Calculated properties

We ran PBE on cubic TiMo in Pm-3m, #221 (with the lattice vectors of WMo) (remark: without LO-TO splitting) and found that its maximum zone-center phonon frequency (no LO-TO splitting) is 236 1/cm.
We ran PBE on tetragonal Ba3SnTi2O9 in P4/mmm, #123 (+0.5% biaxial strain parallel to (100)) and found that its energy difference ΔE with respect to the unstrained lattice is 0.657 meV/atom and its direction-averaged in-plane stress σip (positive for tension) is 1.454 GPa.